Computed values

Task: estimate the r2SCAN result for AgCuRu (space group P3m1).
Answer: directionally averaged resistivity–mean free path product 7.274 10⁻¹⁶ Ω m², basal-plane resistivity scaling figure of merit (ρ_0λ) 6.030 10⁻¹⁶ Ω m², out-of-plane (c-axis) ρλ product 12.39 10⁻¹⁶ Ω m², polycrystalline Poisson's ratio ν (Hill average) 0.358, longitudinal acoustic velocity (polycrystalline average) 4.874 km s⁻¹ and shear sound speed (polycrystalline) 2.290 km s⁻¹